Computed values

| Compound | Symmetry | Case | Theory | Remark | Surface energy [J/m2] |
|---|---|---|---|---|---|
| Bi3 O7 V1 | P-1 | (010) face | r2SCAN+rVV10 | perhaps lowered by a distortion | 0.53 |
| B1 Fe1 Mn1 | C2/m | (001) face | r²SCAN | - | 2.33 |
| HfMoGe | Pnma | (210) surface | r2SCAN+rVV10 | - | 2.26 |
| AgMg2AlSe4 | I-42m | (101) surface | r²SCAN | - | 0.53 |
| Cu2 Sn1 Te4 Tl2 | Ibam | (101) face | r2SCAN+rVV10 | - | 0.35 |
| takedaite (tricalcium borate) | - | (0001) face | r²SCAN | - | 0.68 |
| YMg4Pd | Pmma | (212) surface | r²SCAN | - | 1.08 |
| Au1 O6 Sr2 Ta1 | P21/m | (10-1) face | r²SCAN | - | 1.17 |
| ZrCuSn2 | P4/nmm | (113) surface | r²SCAN | - | 1.12 |
| Al1 O9 Ta3 | Pmc21 | (001) face | r²SCAN | - | 0.82 |
| In2 Sc1 Se4 | R-3m | (0001) face | r2SCAN+rVV10 | - | 0.15 |
| WRu3 | P63/mmc | (20-21) surface | r²SCAN | - | 3.00 |
| Ag4 Sb1 Se5 | I4/m | (100) face | r²SCAN | - | 0.38 |
| K6 O23 Si10 | Amm2 | (100) face | r²SCAN | perhaps lowered by a distortion | 0.82 |
| Cd1 Cu2 S3 Se1 Si1 | Cm | (111) face | r²SCAN | - | 0.50 |
| Ag2AlBSe4 | I-4 | (110) surface | r2SCAN+rVV10 | - | 0.68 |
| Ba1 Ca1 Co1 N2 | C2/m | (11-2) face | r²SCAN | - | 0.69 |
| antiperovskite Ni3InN | - | (211) face, spin polarisation off | r²SCAN | - | 1.51 |
| Li2 O6 W1 Zr1 | R3 | (01-12) face | PBEsol | - | 0.92 |
| Hf2 N2 S1 | Immm | (001) face | r2SCAN+rVV10 | - | 1.24 |
| Ge1 Pd2 Y1 | Pnma | (211) face | r²SCAN | - | 1.32 |
| Cs2 Ir1 Na2 O4 | C2/m | (001) face | r²SCAN | may be polar | 0.46 |
| Cd2Sn2As3P | C2 | (001) surface | r²SCAN | - | 0.61 |
| Bi3 In1 O16 Ta4 | P2 | (110) face | r²SCAN | perhaps lowered by a distortion | 0.91 |
| Ca1 Y1 Zn10 | Pmmm | (120) face | r²SCAN | - | 1.15 |
| P1 S1 Y1 | Pnma | (001) face | r2SCAN+rVV10 | - | 0.69 |
| Ag1 Au1 K2 | Cmcm | (100) face | r²SCAN | - | 0.27 |
| RuIr3O8 | Immm | (001) surface | r²SCAN | - | 1.65 |
| kesterite-type Ag2ZnGeS4 | - | (121) face | r2SCAN+rVV10 | - | 0.63 |
| Nd1 Ni1 Pt2 Si1 | P4mm | (111) face, spin polarisation off | r²SCAN | - | 1.38 |
| F3 Mg3 N1 | Pm-3m | (110) face | r²SCAN | - | 1.40 |
| Ni8Ir3 | C2/m | (31-2) surface | r²SCAN | - | 2.12 |